Task: estimate the DFT (r2SCAN) result for Ca₃N₂ (calcium nitride) (space group C2/m, #12).
Answer: lattice constant a 14.91 Å, b-axis lattice constant 3.787 Å, unit cell dimension c 9.321 Å, density 2.853 g/cm³, mean nearest-neighbour distance 2.388 Å and lattice parameter β (conventional cell) 100.5 °
Experimentally, Ca3N2 (cubic, Ia-3) has a density of 2.54 g/cm³.

Task: estimate the PET-MAD-S 1.6 (machine-learned potential) result for Sn3GeSe4 (space group R3m).
Answer: average volume per atom 28.3 Å3/atom

Task: estimate the MVS result for SnMoSe₄ (space group Cm, #8) (at 8 GPa).
Answer: average DOS within approximately ±0.2 eV of the Fermi level 0.319 states/eV per atom

Task: estimate the DFT-PBEsol result for In₂SnO (space group P6₃/mmc, #194).
Answer: average DOS within approximately ±0.2 eV of the Fermi level 0.351 states/eV per atom